[r²SCAN] ZrNbMo4 (P-3m1, No. 164) (remark: without LO-TO splitting): ω_max(Γ) = 265 cm⁻¹
[MACE-MPA-0 (machine-learned potential)] Cs2HgTe2 (I4/mmm, No. 139) (remark: doubtful: it relaxed to a cell whose proportions differ from the given one's by over 8%; without LO-TO splitting): ω_max(Γ) = 173 cm⁻¹
[HSE06] antiperovskite Sc3InN (Pm-3m) (remark: without LO-TO splitting): ω_max(Γ) = 478 cm⁻¹
[PBEsol] LiRhIn2 (Fm-3m, No. 225) (remark: without LO-TO splitting): ω_max(Γ) = 341 cm⁻¹